First-principles data

Q: What does r²SCAN+rVV10 give for a surface Hf atom (bonded to 6 O, and to N of the adsorbate; 1.5 Å below the adsorbate-free surface's top heavy atom) beside the adsorbed product of the step O-H* + Ta(NMe2)5 → O-Ta(NMe2)4* + HNMe2 on a-HfO2 functionalized with OH at 6.7 groups/nm² (coverage 0.84 × 10¹⁴ cm⁻²) (remark: one small patch, and a learned potential made the glass; the product may have lower forms)?
A: The smallest bonded Hf–O distance is 2.02 angstrom, the largest bond length d(Hf–O) is 2.28 angstrom and the surface–adsorbate Hf–N bond length is 2.31 angstrom.

Task: estimate the optB88-vdW//rev-vdW-DF2 result for the reaction Rh(EtCp)(chd)* → Rh(chd)* + (EtCp)* on Rh(111) precovered with 7.6 O per nm² (1.57 nm² cell, chd: 1,3-cyclohexadiene) (remark: the same calculation in rev-vdW-DF2 missed its lab check on clean surfaces' barriers; the layer has a lower arrangement that the search missed; counts from the reactant's rearranged layer; the top may be too high, as its layer is in a higher form than the reactant's; the search may have missed a lower arrangement of the layer; any barrier to entering the layer is left out; DFT didn't follow the whole path).
Answer: apparent activation energy relative to the gas-phase reactant -0.33 eV

Q: What does PBEsol ΔSCF on r²SCAN+rVV10 geometries give for a C atom (in C14H18Ru; bonded to H and 2 C, and to Ru of the surface; C-C 1.44 Å, C-surface Ru 2.26 Å; one of 2 alike) of reacted Ru(EtCp)2 (rearranged) on bare Ru(0001) (coverage 0.99 per nm²) (remark: not checked against measurements; other products may be lower)?
A: The core-level C 1s binding-energy shift (relative to C bonded to H, 2 C and Ru in gaseous Ru(EtCp)2, a mean over 8 such atoms, after adding the adsorbate-free surface's work function) is -0.55 eV.

Q: What does HSE give for a complex of a sulfur-for-oxygen substitution and lithium in an interstitial position (S_{O}–Li_{i}) in α-quartz SiO2 (net magnetization 0 μB (q = +1), 1 μB (q = 0)) (remark: a lower electronic state was found; one charge is never the lowest (negative U); the pair isn't bound at some charges; one vibration describes it poorly; such barriers missed their lab check, and real ones can be far lower)?
A: The classical hole trapping barrier from configuration-coordinate potential energy curves, defect charge 0 before capture is 1.98 eV.

Q: What does HSE give for Al on Si's site next to F on C's site in 4H-SiC (space group P63mc) (4H polytype, charge +1, spin 1/2, on the hexagonal site of Si and the quasi-cubic site of C, about Cs symmetry, nucleus: F with 1 Si at 1.77 Å and 1 Al at 1.95 Å, part of the defect, 2.48 Å from the atom with the most spin) (remark: this charge is never the stable one; in a test radical the isotropic part was over 25% off the all-electron value)?
A: The ¹⁹F principal hyperfine coupling constant (smallest in magnitude) is 1615 MHz, the intermediate-magnitude principal value of the ¹⁹F hyperfine tensor is 1627 MHz, the largest-magnitude principal value of the ¹⁹F hyperfine tensor is 1820 MHz and the core-electron contribution A_1c to the ¹⁹F Fermi contact term is -6.64 MHz.

Task: estimate the RPBE//rev-vdW-DF2 result for the transfer of one hydrogen atom from AlH(CH3)2* to the surface, leaving Al(CH3)2*, on I-modified Al3Sc(111) (Al/Sc-terminated, 5.2 preadsorbed I/nm²) (supercell area of 1.16 nm²) (remark: an adsorbed state may be short-lived).
Answer: activation energy from the adsorbed reactant 0.13 eV

Task: estimate the HSE06 on r²SCAN geometries result for an H atom (neighbours Zn at 1.74 Å (which has 3 O), In at 1.93 Å (5 O); nearest O at 2.46 and 2.49 Å) at an O vacancy holding one H (charge 0; as H on metal; the missing O was bonded to 2 In and 1 Zn; nearest metals In at 1.9 Å, Zn at 2.0 Å, In at 2.5 Å, Ga at 3.3 Å and In at 3.5 Å) in amorphous In-Ga-Zn-O (In:Ga:Zn = 3:1:1) (remark: a learned potential made the glass; it may ionize in a larger cell; this form is never the stable one in HSE06).
Answer: s-orbital spin population in the atom's PAW sphere 0.016 electrons

Q: What does GGA-PBEsol give for the anatase polymorph of TiO2 with 2 In and 1 W incorporated substitutionally at Ti sites for every 16 formula units (lowest-energy configuration found, relaxed to zero stress, space group C2, parent anatase axes with a ≤ b, single domain at 0 K and constant strain) (remark: the same calculation in r2SCAN+rVV10 missed its lab check; the cell is polar, so this may be a frozen ferroelectric's response)?
A: The average static dielectric constant is 45.5, the total (electronic + ionic) dielectric constant along a is 55.6, the total (electronic + ionic) dielectric constant along b is 55.6 and the total (ionic + electronic) dielectric constant in the c direction is 25.2.

Task: estimate the r²SCAN on r²SCAN+rVV10 geometries result for a surface Cl atom (bonded to Si; 1.9 Å below the adsorbate-free surface's top heavy atom) beside intact adsorbed RuO4 on Cl-terminated Si0.5Ge0.5(100)-(2×1) (one Cl per dimer atom) (coverage 0.82 × 10¹⁴ cm⁻²) (remark: one random arrangement of the alloy; at best metastable, as a reacted form is lower; a bond of the surface opens).
Answer: ground-state q_Bader(Cl) -0.73 e and q_Bader(Cl) with the core hole (hole charge included) -0.09 e

Q: What does PBEsol on r²SCAN geometries give for vacancy-assisted copper migration in Mo3Al (space group Pm-3n) (substitutional on the Mo site, paired with V_Mo) (remark: not checked against measurements)?
A: The solute–vacancy binding enthalpy at 0 K (positive when the pair is bound) is 0.75 eV.

Task: estimate the ωB97M-V/SMD//B3LYP-D4 with 12 explicit outer waters result for aqueous-phase [RuO2(C4H4O6)(H2O)] (trigonal bipyramidal, triplet, ligand bound by 1 alcohol O and 1 carboxyl O, protonated at alcohol O and carboxyl O; ligand, in any protonation state: L-tartrate).
Answer: summed IAO partial charge of the outer waters 0.28 e

Q: What does RPBE//rev-vdW-DF2 give for the reaction MoCp2Cl2* → MoCp2Cl* + Cl* on Mo(110) precovered with 11.4 H per nm² (supercell area of 1.75 nm²) (remark: an adsorbed state may be short-lived; the top lies below the separated reactants or products)?
A: The activation energy from the adsorbed reactant is -0.07 eV.

Task: estimate the PBEsol ΔSCF on HSE06 geometries result for an Al atom (bonded to 5 O at 1.78 to 1.89 Å; 1.7 Å from the defect's centre; 4.2 Å into the amorphous Al2O3 from the interface at the Ga face (0001) of Al0.25Ga0.75N) at an O vacancy (charge +2; 2.7 Å into the amorphous Al2O3 from the interface at the Ga face (0001) of Al0.25Ga0.75N) in a stack of (0001) Al0.25Ga0.75N capped with Al2O3 (remark: atoms' shifts narrowly missed their lab check; one small model of the interface; the glass has partly ordered; the frozen core made Al's shifts 12% off in test molecules; includes this model's interface dipole).
Answer: Al 2p core-level shift (CLS) from the mean binding energy inside the Al0.25Ga0.75N in the absence of the defect 1.94 eV, initial-state term of the Al 2p XPS chemical shift, measured from the mean peak position within the Al0.25Ga0.75N layer of the defect-free model 1.27 eV and contribution of final-state effects to the aluminum 2p XPS peak shift from the mean position inside the Al0.25Ga0.75N without the defect 0.67 eV

Q: What does harmonic transition-state theory on optB88-vdW//rev-vdW-DF2 give for the reaction HCOOH* → COOH* + H* on Ir(111) precovered with 2.9 PF3 per nm² (1.03 nm² cell) (remark: the same calculation in rev-vdW-DF2 missed its lab check on clean surfaces' barriers)?
A: The log10 of the rate constant of the forward reaction in s⁻¹ at 200 °C is 6.1, the log10 of the rate constant of the forward reaction in s⁻¹ at 300 °C is 7.2, the log10 of the rate constant of the forward reaction in s⁻¹ at 400 °C is 8.0 and the log10 k_b (s⁻¹ per site, unit coverages) at 300 °C is 1.0.

Q: What does LAK ΔSCF on r²SCAN geometries give for an O atom (neighbours Ga at 1.83 Å (which has 4 O), Ga at 1.89 Å (4 O), Zn at 2.18 Å (5 O), In at 2.50 Å (6 O); 3.86 Å from the defect) at an O vacancy (charge +2; the missing O was bonded to 3 Ga; nearest metals Ga at 1.9 Å, Ga at 2.1 Å, Ga at 2.4 Å, Ga at 3.3 Å and Ga at 3.3 Å) in amorphous In-Ga-Zn-O (In:Ga:Zn = 1:3:2) (remark: not checked against measurements; a learned potential made the glass; includes a lasting rearrangement of the glass; without the cell's charged background, about 0.2 eV higher per unit of positive charge)?
A: The O 1s XPS binding energy shift vs. the mean over O atoms in the defect-free film is 0.80 eV.

Task: estimate the RPBE//rev-vdW-DF2 result for Si2H6* dissociation to SiH3SiH2* + H* on the Ni/Si termination of NiSi(111), Cp-precovered at 1.9 nm⁻² (supercell area of 1.54 nm²) (remark: getting through the layer probably has a higher barrier; the reactant is unbound in this method, so this means little).
Answer: activation energy from the adsorbed reactant 0.19 eV

Q: What does BEEF-vdW on rev-vdW-DF2 geometries give for an ordered monolayer of the carboxylic acid C7HF5O2 (R-COOH → RCOO* + H*, R = pentafluorophenyl, H* on a surface anion) on bare AlN(10-10) (remark: not checked against measurements; a small difference, which magnifies errors)?
A: The grafting energy per additional molecule between grafting densities of 2.59 and 3.24 nm⁻² (negative = favourable) is -5.3 eV and the grafting energy per additional molecule between grafting densities of 3.24 and 4.32 nm⁻² (negative = favourable) is -2.3 eV.

Q: What does r²SCAN give for CaO (space group Fm-3m) (under [100] uniaxial tensile stress)?
A: The transverse strain perpendicular to the loading direction and to [010] at 1% tensile strain is -0.2 %, the transverse strain perpendicular to the loading direction and to [010] at 2.5% tensile strain is -0.5 %, the transverse strain perpendicular to the loading direction and to [010] at 5% tensile strain is -0.9 % and the transverse strain perpendicular to the loading direction and to [010] at 7.5% tensile strain is -1.3 %.

Task: estimate the HSE result for a complex of a calcium-for-aluminum substitution and a silicon-for-aluminum substitution (Ca_{Al}–Si_{Al}) in α-Al2O3 (space group R-3c) (energetically preferred configuration in each charge state) (remark: not checked against measurements).
Answer: Ω_rel for q = -2 with E_F at the valence-band maximum 22.1 Å^3, relaxation volume for q = -2, E_F at the CBM 5.7 Å^3, strain derivative of the defect formation energy, dE_f/dε, for biaxial tension in the (001) plane, q = -2, E_F at the VBM -850 meV/%, rate of change of the formation energy with uniaxial-stress tensile strain along [100], q = -2, Fermi energy at the valence band edge, lowest value over orientations -324 meV/% and upper limit over orientations of the formation energy vs. tensile strain slope, uniaxial stress along [100], charge -2, Fermi energy at the valence band edge -281 meV/%

Task: estimate the PBEsol ΔSCF on HSE06 geometries result for an Al atom (bonded to 3 N at 1.86 Å; 2.1 Å from the defect's centre; 4.0 Å into the Al0.25Ga0.75N from the interface at the Ga face (0001) of GaN) at an N vacancy (charge +1; 6.1 Å into the Al0.25Ga0.75N from the interface at the Ga face (0001) of GaN) in a stack of coherently strained Al0.25Ga0.75N on GaN(0001) (remark: atoms' shifts narrowly missed their lab check; one small model of the interface; the alloy is an ordered stand-in; the frozen core made Al's shifts 12% off in test molecules).
Answer: Al 2p chemical shift relative to the same atom in the absence of the defect 0.79 eV, initial-state term of ΔE_B(Al 2p) relative to the same atom in the defect-free model 1.10 eV and Al 2p chemical shift due to final-state effects, relative to the same atom in the defect-free system -0.31 eV

Task: estimate the GGA-PBEsol result for polar orthorhombic ZrO2 (space group Pca2_1) with 3.12% of the cations replaced by La and 1.56% of the anions replaced by H (at zero stress, single quasirandom Zr31LaO63H supercell without domain walls, tensor axes: 1 long axis, 3 along P (P = 0 in fluorite)) (remark: not checked against measurements).
Answer: stiffness coefficient C44 81 GPa, stiffness coefficient C55 80 GPa and stiffness coefficient C66 114 GPa

Task: estimate the r²SCAN result for a Zn atom (bonded to 4 O; 3.56 Å from the defect) at an O vacancy (charge +2; the missing O was bonded to 4 Zn; nearest metals Zn at 2.0 Å, Zn at 2.2 Å, Zn at 2.6 Å, Zn at 2.9 Å and Zn at 3.3 Å) in amorphous gallium zinc oxide with an atomic Ga:Zn ratio of 1:5 (remark: not checked against measurements; a learned potential made the glass; without the cell's charged background, about 0.2 eV higher per unit of positive charge; with the core hole its sign may differ).
Answer: initial-state contribution to the Zn 1s binding energy shift from the average over Zn atoms in the defect-free film 0.00 eV and change in the atom's initial-state Zn 1s binding energy on introducing the defect 0.43 eV

Task: estimate the HSE result for a complex of an aluminum-for-silicon substitution and a boron-for-silicon substitution (Al_{Si}–B_{Si}) in HfSiO4 (space group I41/amd) (charge -1, spin 1/2, about Cs symmetry, nucleus: O with 1 B at 1.45 Å and 2 Hf at 2.13 to 2.25 Å, 2.5 Å from the atom with the most spin, mean of 2 alike).
Answer: p-orbital spin population in the atom's PAW sphere 0.038 electrons

Task: estimate the r²SCAN+rVV10 result for a single Ag atom adsorbed at an A-type, square-microfaceted step of Cu(111).
Answer: total-energy difference, adatom at the base of the step minus adatom on the terrace -0.505 eV

Task: estimate the rev-vdW-DF2//r²SCAN+rVV10 result for the reaction O-GaMe2* + H2O2 → O-GaMe(OMe)* + H2O (oxidant's insertion; following O-H* + GaMe3 → O-GaMe2* + CH4; the grafted Ga is bonded to one O and one OH of the surface) on (010)-oriented β-Ga2O3 with a hydroxylated surface, 5.8 terminal and 5.8 bridge-bonded OH per nm² (1.37 nm² supercell) (remark: not checked against measurements).
Answer: adsorption energy before reaction (negative if bound) -0.87 eV, reaction energy from separated reactants to separated products -3.84 eV, reaction energy ΔE, separated reactants → separated products, at the most favorable site found -3.94 eV, product-complex energy relative to the separated reactants (products adsorbed, not yet desorbed) -4.49 eV and energy required to desorb the gaseous product 0.66 eV

Task: estimate the LAK with a full core hole on r²SCAN geometries result for an O atom (neighbours In at 2.08 Å (which has 5 O), In at 2.20 Å (6 O), In at 2.29 Å (5 O), In at 2.45 Å (6 O); 2.32 Å from the defect) at an O vacancy (charge +2; the missing O was bonded to 4 In; nearest metals In at 2.5 Å, In at 2.5 Å, In at 2.5 Å, In at 2.7 Å and In at 3.5 Å) in non-crystalline In2O3 (broadening of 1 eV, energy axis shifted so the ZnO peak matches experiment) (remark: not checked against measurements; a learned potential made the glass).
Answer: oxygen K-edge photoabsorption cross section at peak 1 of 4 0.73 Mb, absolute height of the 2nd of 4 peaks in the oxygen K-edge absorption spectrum 0.71 Mb, O K-edge absorption cross section at the 3rd of 4 peaks 0.72 Mb and O K-edge XAS intensity at the top of peak 4 of 4 (as a cross section) 0.35 Mb

Q: What does r²SCAN give for an O atom (bonded to 1 In, 2 Ga and 1 Zn; to 2 Ga and 1 Zn without the defect; 3.82 Å from the defect) at interstitial H (charge -1; as a hydroxyl; nearest metals In at 2.6 Å, In at 2.6 Å, Ga at 2.7 Å, Ga at 2.8 Å and Ga at 3.0 Å) in amorphous In-Ga-Zn-O (In:Ga:Zn = 1:2:1) (remark: such values missed their lab check; a learned potential made the glass; metals trap two of the electrons, and in HSE06 such forms are almost never as stable as charge +1; includes a lasting rearrangement of the glass)?
A: The nuclear quadrupole coupling constant C_Q of ¹⁷O is 2.94 MHz and the quadrupolar asymmetry parameter η_Q is 0.64.

Q: What does LDA give for rocksalt-structured ZnO with 8.33% of its cation sites taken by Li and 8.33% by Al (zero stress, one Zn40Li4Al4O48 special quasirandom structure (SQS)) (remark: not checked against measurements)?
A: The a-axis length is 4.180 angstrom.

Q: What does HISS give for a complex of a calcium-for-gallium substitution and a phosphorus-for-nitrogen substitution (Ca_{Ga}–P_{N}) in GaN (total magnetic moment 1 μB for q = +2 and 0 μB for q = +1, metastable configuration at q = +1) (remark: it has rearranged away from the named sites; one charge is never the lowest (negative U); such values missed their lab check)?
A: The structural relaxation energy of the q = +2 state from the atomic positions of the q = +1 state is 0.83 eV, the Huang-Rhys parameter for charge state +2, from the relaxed geometry of charge state +1 is 27, the effective phonon energy ħΩ in charge state +2, along the +2/+1 configuration coordinate is 27 meV, the structural relaxation energy of the q = +1 state from the atomic positions of the q = +2 state is 0.87 eV, the Huang-Rhys parameter for charge state +1, from the relaxed geometry of charge state +2 is 28 and the effective phonon energy ħΩ in charge state +1, along the +2/+1 configuration coordinate is 27 meV.

Task: estimate the rev-vdW-DF2//r²SCAN+rVV10 result for the reaction AlMe3 → AlMe2* + Me* (dissociative adsorption) on pristine Co(0001) surface (0.84 nm² supercell) (remark: not checked against measurements).
Answer: energy of the product at the best site found, relative to the separated reactants -1.66 eV

Task: estimate the PBEsol on r²SCAN+rVV10 geometries result for a slab model of the monoclinic Hf0.5Zr0.5O2 (-111) surface (P21/c, free-standing, 6 cation layers) (Hf and Zr alternating plane by plane, bare surfaces, 2 Nd on Hf sites and 1 O vacancy per 44 Å² lateral cell, dopants in the middle layers) (remark: not checked against measurements).
Answer: E_sol(Nd), hexagonal Nd2O3 consumed, monoclinic HfO2 released 0.781 eV per Nd and absolute value of the change in the vacuum potential jump on dopant incorporation 0.32 eV

Q: What does HISS give for a •N≡Si2Ga dangling bond with an added H, near the interface of Si3N4 on polar-face GaN (amorphous Si3N4 on GaN(0001) (Ga face), interface no. 1, 1.3 Å from the interface into the Si3N4) (remark: one site in one model; the carrier is trapped on other atoms nearby; a lower structure may be missing; a form with H as a separate proton is probably lower; not checked against measurements)?
A: The dissociation energy for release of a free H atom, defect charge q = 0 in both initial and final states is 4.58 eV.